| Compound | System | Theory | Remark | Result |
|---|---|---|---|---|
| reaction Mo(PhEt)2* → Mo(cyclo[C(CHCH3)CHCHCHCHCH])(PhEt)* + H* on Mo(321) | PhEt: ethylbenzene | rev-vdW-DF2 | this method missed its lab check | barrier height from the adsorbed reactant to the transition state 0.42 eV; transition-state energy referenced to the vapor-phase reactant -5.33 eV |
| dissociation of adsorbed HCOOH into adsorbed CHOH and O on Ru(0001) at an EtCp precoverage of 1.3 nm⁻² | simulation cell of 1.59 nm² in the surface plane | rev-vdW-DF2 | this method missed its lab check on clean surfaces' barriers | barrier height from the adsorbed reactant to the transition state 0.58 eV |